Computed values

Q: What does PBEsol give for InGa5P6 (Pmm2)?
A: The bulk elastic modulus is 82 GPa.

Task: estimate the PBEsol result for BiIn2FeO6 (R3) (remark: not the ground state).
Answer: bulk elastic modulus 157 GPa

Task: estimate the PET-MAD-S 1.6 (machine-learned potential) result for Sn2AlZnBa3 (Imm2).
Answer: bulk elastic modulus 32 GPa

Task: estimate the PET-OMat-S (machine-learned potential) result for Al3InAsSb3 (P3m1).
Answer: bulk elastic modulus 48 GPa

Q: What does SevenNet-l3i5 (machine-learned potential) give for Nb3Cr2 (I4/mmm)?
A: The bulk elastic modulus is 177 GPa.

Task: estimate the PBEsol result for TaCo (P4/mmm).
Answer: bulk elastic modulus 244 GPa

Q: What does PET-OMAD-S (machine-learned potential) give for AlRhZr (P-62m)?
A: The bulk elastic modulus is 147 GPa.

Task: estimate the r2SCAN result for MoIr7 (P-6m2).
Answer: bulk elastic modulus 368 GPa

Q: What does MACE-MPA-0 (machine-learned potential) give for ZnSiSbAs (I212121)?
A: The bulk elastic modulus is 60 GPa.

Task: estimate the r2SCAN result for CoAgK2Cl6 (P-3m1).
Answer: bulk elastic modulus 15 GPa

Task: estimate the PET-OMat-S (machine-learned potential) result for Sn4VTaNb2Sb4 (I4mm).
Answer: bulk elastic modulus 100 GPa

Task: estimate the GFN1-xTB (tight binding) result for ordered Ta0.1Nb0.9 (P4/mmm).
Answer: bulk elastic modulus 109 GPa

Q: What does PBEsol give for Ti2CSb (P63/mmc)?
A: The bulk elastic modulus is 152 GPa.

Task: estimate the PET-OMAD-S (machine-learned potential) result for RhAgRb2Cl6 (Fm-3m).
Answer: bulk elastic modulus 39 GPa

Task: estimate the PET-MAD-S 1.6 (machine-learned potential) result for AlGa5N3As3 (Cm).
Answer: bulk elastic modulus 107 GPa

Q: What does HISS give for PtLaGe2Si (I4mm)?
A: The bulk elastic modulus is 121 GPa.

Task: estimate the r2SCAN result for Ir2Ga5 (C2/c).
Answer: bulk elastic modulus 123 GPa

Task: estimate the GFN1-xTB (tight binding) result for AlGa4In3N8 (Pm).
Answer: bulk elastic modulus 89 GPa

Q: What does EAM (force field) give for Pt7Al3 (C2/m)?
A: The bulk elastic modulus is 234 GPa.

Q: What does r2SCAN give for TiGeO4 (Cmmm) (remark: doubtful: two programs disagree under PBEsol)?
A: The bulk elastic modulus is 240 GPa.

Task: estimate the r2SCAN result for LaB6 (Pm-3m).
Answer: bulk elastic modulus 180 GPa
When it is measured, the bulk modulus is 170 GPa (single crystal, 200 K, ultrasonic).

Task: estimate the PET-OMat-S (machine-learned potential) result for Sr2Zn2GeSn (P-6m2).
Answer: bulk elastic modulus 39 GPa

Task: estimate the PBEsol result for ordered In0.5Sc0.5N (P3m1).
Answer: bulk elastic modulus 156 GPa

Task: estimate the PET-OMat-S+D3(BJ) (machine-learned potential) result for Au2Ba4AsP (P2/m).
Answer: bulk elastic modulus 29 GPa

Q: What does rVV10 give for Ir3Ge (Pm-3m)?
A: The bulk elastic modulus is 249 GPa.

Q: What does MACE-MPA-0 (machine-learned potential) give for Mn4CoIr3 (I4/mmm)?
A: The bulk elastic modulus is 223 GPa.

Task: estimate the PET-MAD-S 1.6 (machine-learned potential) result for CdAg3Y4 (P4/mmm).
Answer: bulk elastic modulus 65 GPa

Q: What does SevenNet-l3i5 (machine-learned potential) give for In6AlAs6Bi (R3m)?
A: The bulk elastic modulus is 47 GPa.

Task: estimate the LDA result for In2Pu (Fd-3m).
Answer: bulk elastic modulus 72 GPa

Q: What does r2SCAN give for Nb3AlN2 (P63/mmc)?
A: The bulk elastic modulus is 218 GPa.

Q: What does r2SCAN give for AlCoIrMn (P4/nmm)?
A: The bulk elastic modulus is 177 GPa.

Task: estimate the PET-OMAD-S (machine-learned potential) result for InAg8 (I4/mmm).
Answer: bulk elastic modulus 107 GPa